Calculated properties

r2SCAN+U predicts that Rb$_{2}$PuO$_{2}$F$_{4}$ (space group C2/m) has a V/N of 17.8 Å³ per atom.
r2SCAN+rVV10 gives C$_{3}$H$_{13}$CaO$_{11}$P (space group P2$_{1}$) a distance to the convex hull of 74 meV per atom, an atomisation energy per atom of 4.42 eV/atom and a mass density of 1.89 g/cm3.
DFT-r2SCAN predicts that MnNi2Al3 (space group P4/mmm) has an incompressibility of 131 GPa.
DFT-r2SCAN predicts that Mn$_{2}$GaS$_{4}$ (space group Fd-3m) has a S 3p-band center vs. E$_{F}$ (occupied states) of -3.57 eV.
DFT-r2SCAN gives Ba$_{2}$NiAgZn$_{6}$ (space group Fm-3m) an average Ba Bader charge of 1.18 e, an average Ni Bader charge of -0.67 e, an average Ag Bader charge of -0.81 e and an average Zn Bader charge of -0.15 e.
DFT-r2SCAN gives Ac$_{2}$Hg$_{3}$O$_{6}$ (space group C2/m) a shortest Hg–O distance of 1.97 Å and a shortest Ac–O distance of 2.48 Å.
DFT-r2SCAN predicts that CaZn2WN4 (space group Pmn21) has a magnitude of C$_{Q}$(Zn) of 5.48 MHz, a highest ν$_{NQR}$(Zn) of 1.63 MHz, a main component V$_{zz}$ of the EFG tensor at W of -16.2 ×10²¹ V/m² and an asymmetry parameter of the electric field gradient at W of 0.14.
DFT-r2SCAN gives NaRuO$_{2}$F$_{2}$ (space group P2$_{1}$/c) a m$_{h}$* (∥ c) of 0.82 m₀ and a m$_{h}$* (∥ b) of 6.6 m₀.
DFT-r2SCAN gives Na$_{2}$LiNpO$_{4}$ (space group P2/m) a V/N of 12.5 Å³ per atom.
r2SCAN+rVV10 predicts that TlNBr (space group P21/c) has a main component V$_{zz}$ of the EFG tensor at Br of -1.21 ×10²¹ V/m², an asymmetry parameter of the electric field gradient at Br of 0.91, a magnitude of C$_{Q}$(Br) of 9.05 MHz and a highest ν$_{NQR}$(Br) of 5.12 MHz.
DFT-r2SCAN gives YPd3Ga2 (space group P63/mmc) a (ρλ)_max (worst transport axis) of 17.5 ×10⁻¹⁶ Ω m².
DFT-r2SCAN predicts that BaPd$_{2}$InGe (space group P4/nmm) has a (ρλ)_max (worst transport axis) of 25.3 ×10⁻¹⁶ Ω m².
DFT-r2SCAN gives Co$_{2}$Ni$_{5}$Pt$_{4}$ (space group C2/m) a saturation magnetization of 0.79 T and a spin polarization at the Fermi level of -68 %.
r2SCAN+rVV10 predicts that La2MnSb4 (space group P-4m2) has a 5d orbital population per La atom (occupied states) of 2.2, a 4f orbital population per La atom (occupied states) of 0.2, a La 4f-band center vs. E$_{F}$ (occupied states) of -1.51 eV, a 3d orbital population per Mn atom (occupied states) of 5.4, a Mn 3d-band center vs. E$_{F}$ (occupied states) of -3.68 eV and a 5s orbital population per Sb atom (occupied states) of 1.6.
DFT-r2SCAN gives YAg$_{3}$Al$_{2}$ (space group Cmcm) a formation energy from the elements of -0.23 eV/atom.
DFT-r2SCAN gives Co$_{2}$Zn (space group I4/mmm) a main component V$_{zz}$ of the EFG tensor at Co of 1.52 ×10²¹ V/m², an asymmetry parameter of the electric field gradient at Co of 0.00, a magnitude of C$_{Q}$(Co) of 15.4 MHz, a highest ν$_{NQR}$(Co) of 3.31 MHz, a main component V$_{zz}$ of the EFG tensor at Zn of -1.35 ×10²¹ V/m² and an asymmetry parameter of the electric field gradient at Zn of 0.00.